Simulation summary

H interstitial close to the Si(110)/SiO2 interface, depth 3.4 Å in Si (interface 2), bonded to 2 Si in charge state +1 and to 1 Si in charge state -1 by r²SCAN (remark: one site in one model; its depth differs with its charge; the same calculation in HSE06 missed its lab check) -> transition level above valence band of Si (+1/-1) 0.66 eV
Si DB with two Si and one O nearest neighbours near the interface of Si(001)/SiO2/HfO2:Al, 0.6 Å inside the Si from interface 1, where its top (001) surface meets SiO2 by HISS (remark: one site in one model; the same calculation in HSE06 failed its lab check) -> transition level above valence band of Si (+1/0) 0.42 eV
near-interface O vacancy in HfO2/Si(001), bottom Si(001)/a-HfO2 interface #2, 6.6 Å into the a-HfO2, site bonded to 3 Hf by HSE06 (remark: one site in one model; a metastable level; this method missed its lab check) -> transition level above valence band of Si (+1/0) 1.11 eV, transition level below conduction band of Si (+1/0) 0.01 eV, transition level above valence band of amorphous HfO2 (+1/0) 3.76 eV, transition level below conduction band of amorphous HfO2 (+1/0) 1.80 eV
near-interface N vacancy in Si3N4/Si(001), z = 3.2 Å into a-Si3N4 (z = 0 at interface 1), bonding neighbors: 3 Si by TASK (remark: one site in one model; a metastable level in HSE06; the same calculation in HSE06 missed its lab check) -> transition level above valence band of Si (+1/0) 0.46 eV
an N vacancy near the interface of Si2N2O on Si(001), 1.7 Å into the amorphous Si2N2O from interface 2, at a site bonded to 3 Si by HSE06 (remark: one site in one model; a nearby site is lower; a lower state of another sort isn't counted; this method missed its lab check) -> transition level above valence band of Si (+1/0) 0.71 eV, transition level below conduction band of Si (+1/0) 0.42 eV, transition level above valence band of amorphous Si2N2O (+1/0) 2.43 eV, transition level below conduction band of amorphous Si2N2O (+1/0) 2.58 eV
O interstitial close to the Si(001)/Si4O5N2 interface, 5.0 Å into the amorphous Si4O5N2 from interface 2, bonded to 1 N + 1 Si at charge 0, bonded to 2 Si at charge -2 by HISS (remark: one site in one model; a metastable level in HSE06; not converged with the cell's size; its depth differs with its charge; the same calculation in HSE06 missed its lab check) -> transition level above valence band of Si (0/-1) 1.08 eV, transition level above valence band of Si (-1/-2) 0.59 eV
trivalent silicon center (three Si-Si back bonds) plus added chlorine near the (001) Si/Al2O3 boundary, 0.9 Å inside the Si from interface 1, where its top (001) surface meets Al2O3 by TASK (remark: one site in one model; one charge is only metastable; a lower structure may be missing; the passivant doesn't stay bonded at the defect; the defect moves or rebonds away from this site; the same calculation in HSE06 missed its lab check) -> transition level above valence band of Si (-1/-2) 1.14 eV
near-interface V_O in a Hf0.5Zr0.5O2/SiO2/Si(001) heterostructure, 0.8 Å into the amorphous SiO2 from interface 3, the second interface of SiO2 with Hf0.5Zr0.5O2, at a site bonded to 1 Hf + 1 Si + 1 Zr by HSE06 (remark: one site in one model; one charge is only metastable; the defect moves or rebonds away from this site; not converged with the cell's size; this method missed its lab check) -> transition level above valence band of Si (+1/0) -0.71 eV, transition level below conduction band of Si (+1/0) 1.84 eV, transition level above valence band of amorphous Hf0.5Zr0.5O2 (+1/0) 2.58 eV, transition level below conduction band of amorphous Hf0.5Zr0.5O2 (+1/0) 2.73 eV, transition level above valence band of amorphous SiO2 (+1/0) 3.14 eV, transition level below conduction band of amorphous SiO2 (+1/0) 4.33 eV
Si DB with three Si nearest neighbours near the interface of Si(001)/SiO2/Al2O3, 0.7 Å deep in Si, interface 4, bottom Si(001)/SiO2 interface by HISS (remark: one site in one model; the same calculation in HSE06 failed its lab check) -> transition level above valence band of Si (+1/0) 0.08 eV, transition level above valence band of Si (0/-1) 1.22 eV